Simulation summary

tetragonal Ru-Al compound Ru2Al3 (I4/mmm, tetragonal), solute Hf atoms, chemical potentials bounded by the elemental phases or spontaneous vacancy formation, competing compounds not considered / PBEsol on r2SCAN geometries (remark: the same calculation in r2SCAN missed its lab check; this route is in doubt) / equilibrium activation energy Q for diffusion via Ru vacancies in the Ru-rich limit, measured from its lowest-energy site 8.11 eV / equilibrium E_a for Al-vacancy-assisted diffusion from the ground-state site, Ru-rich 3.38 eV / equilibrium E_a for Ru-vacancy-assisted diffusion from the ground-state site, Al-rich 3.64 eV / equilibrium activation energy Q for diffusion via Al vacancies in the Al-rich limit, measured from its lowest-energy site 4.50 eV